First-principles data

Calculations on a 2D sheet of sodium hexachlorozirconate(IV) (#148) (thickness 1 layer) with evGW0@r2SCAN yield a calculated E_g^dir of 8.299 eV.